Task: estimate the HSE06 result for an arsenic-on-phosphorus substitution in zinc-blende GaP (F-43m, no. 216) (neutral charge state).
Answer: distance from As to Ga (the 4 nearest Ga) 2.42 Å and stretching force constant between As and Ga (the 4 nearest Ga) 7.0 eV/Å²